DFT results

Compound & Space group & Case & Theory & Result \\
\hline
CaRuC & P4/nmm & at 6 GPa & AM05 & mean density of states in a window of roughly ±0.2 eV centred on EF 0.531 states/eV per atom \\
GaAl₃BP₅ & R3m & - & PET-MAD-S 1.6 (machine-learned potential) & E_form -0.47 eV atom⁻¹ \\
Ag₂SnSSe₂ & Cmc2₁ & - & PET-OMAD-S (machine-learned potential) & E_form -0.20 eV atom⁻¹ \\
WTiSiC₃ & P3m1 & - & r2SCAN & E_form 0.02 eV atom⁻¹ \\
CuMnS₂ & P6₃/mmc & in the CuCoS₂ lattice & PBEsol+DMFT & largest lasting magnetic moment of any d shell in the paramagnetic regime 2.835 μ_B; max. instantaneous d moment 3.161 μ_B \\
Cd₂Y₄Au₄ZnAgIn₆ & Imm2 & - & HSE06 & volume per atom 22.4 Å³/atom \\
AgCu₂Sb₄ & R3̄m & - & r²SCAN+SOC & volume per atom 22.5 Å³/atom \\
Ag₂GeSSe₂ & Cmc2₁ & - & PET-MAD-S 1.6 (machine-learned potential) & E_form -0.26 eV atom⁻¹ \\